DFT results

| compound | symmetry | case | functional | remark | result |
|---|---|---|---|---|---|
| InGaZnO4 | P2/m, #10 | W–Zn defect pair (W_In–Zn_Ga), ordered cation arrangement, at the In site with 6 O nearest neighbours, mean distance 2.19 Å, net magnetization 1 μB in charge state +1 and 2 μB in charge state 0, metastable structure in charge state +1 | hybrid DFT (HSE06) | such barriers missed their lab check, and real ones can be far lower | classical capture barrier from the configuration-coordinate curves (electron capture at charge +1) 0.18 eV |
| alpha-Al2O3 | R-3c, #167 | Si incorporated on the Al sublattice (Si_Al), total magnetic moment 1 μB for q = -2 and 0 μB for q = -3 | DFT (r2SCAN) | one vibration describes it poorly; one charge would lose its carrier to a band; such barriers missed their lab check, and real ones can be far lower | classical capture barrier from the configuration-coordinate curves (electron capture at charge -2) 0.79 eV |
| bixbyite In2O3 | Ia-3 | Se on O's site, net spin 1 μB at charge +3 and 0 μB at charge +2, in a metastable form at charge +3 | hybrid DFT (HSE06) | it has rearranged away from the named sites; one charge is never the lowest (negative U); the host also self-traps holes; such barriers missed their lab check, and real ones can be far lower | classical capture barrier from the configuration-coordinate curves (hole capture at charge +2) 0.19 eV; Marcus capture barrier (hole capture at charge +2) 0.19 eV |
| GaP | - | antisite Ga on the P sublattice (Ga_P), total magnetic moment 1 μB for q = -1 and 0 μB for q = -2 | hybrid DFT (HSE06) | from an extrapolated curve; such barriers missed their lab check, and real ones can be far lower | classical capture barrier from the configuration-coordinate curves (hole capture at charge -2) 1.36 eV |